GFN1-xTB (tight binding) predicts that Cl substituting for Se in Zr2Se [P63/mmc] (1 in 8) (remark: doubtful: it relaxed to a cell whose proportions differ from the given one's by over 8%) has a DOS near E_F (about ±0.4 eV) of 4.343 states/eV per atom.